- Ba5Mg4Au4 (space group I4/m): r2SCAN shear modulus 10.8 GPa, Young's modulus 29.1 GPa, Poisson's coefficient ν 0.35, ρ 6.52 g/cm^3, bulk modulus −V(∂P/∂V) 32.3 GPa, elastic anisotropy index Aᵁ 0.17